Y5Ir2Ga in Fmmm, No. 69, gallium-site mercury, 1 in every 4 substituted
functional: DFT-HSE06
energy of substitution: -0.1 eV

ordered Hf0.5Zr0.5Ir3 in P4/mmm, No. 123, zirconium-site tungsten, 1 in every 4 substituted
functional: PET-MAD-S 1.6 (machine-learned potential)
energy of substitution: 1.5 eV

Ba2Pt8As in Cm, La substituting for Ba, 1 in 6
functional: r2SCAN+SOC
remark: doubtful: it includes the strain energy of another functional's geometry
energy of substitution: -1.6 eV

ZrAu3Al2 in P63/mmc, In substituting for Au (11-fold site), 1 in 18
functional: DFT-r2SCAN
energy of substitution: 1.2 eV

HfNi2Si2 in I4/mmm, No. 139, silicon-site copper, 1 in every 10 substituted
functional: PET-OMat-S (machine-learned potential)
energy of substitution: 1.7 eV

β-W, calcium on a lattice site (12-fold site), 1 in every 32 substituted
functional: DFT-PBEsol
energy of substitution: 4.6 eV

Ba2ThAg2Se5 in C2/m, No. 12, barium-site lanthanum, 1 in every 6 substituted
functional: r2SCAN+D3(BJ)
energy of substitution: 0.6 eV

scheelite-type YVO4, vanadium-site gold, 1 in every 4 substituted
functional: SCAN+rVV10
remark: doubtful: it includes the strain energy of another functional's geometry
energy of substitution: 12.4 eV

Au7Ag6 in R-3m, No. 166, silver-site lead (16-fold site), 1 in every 24 substituted
functional: r2SCAN+rVV10
energy of substitution: 0.0 eV

Li5AuO4 in C2/m, S substituting for O, 1 in 16
functional: r2SCAN+rVV10
energy of substitution: 2.5 eV

HfPd9Zn2 in P4/mmm, No. 123, zinc-site magnesium, 1 in every 4 substituted
functional: DFT-HSE06
energy of substitution: -0.7 eV

Ti5Ge3 in P63/mcm, Cd substituting for Ge, 1 in 12
functional: DFT-r2SCAN
energy of substitution: 2.6 eV

chalcopyrite CuGaS2 in I-42d, Sb substituting for S, 1 in 16
functional: DFT-PBEsol
energy of substitution: 2.2 eV

TaMoN in P4/nmm, No. 129, nitrogen-site selenium, 1 in every 8 substituted
functional: DFT (LDA)
remark: doubtful: it includes the strain energy of another functional's geometry
energy of substitution: 5.9 eV

NiSi2 in Fm-3m, Re substituting for Ni, 1 in 8
functional: DFT-HSE06
energy of substitution: 1.0 eV

BaLaO in P4/nmm, No. 129, lanthanum-site strontium, 1 in every 8 substituted
functional: DFT-HSE06
energy of substitution: 0.0 eV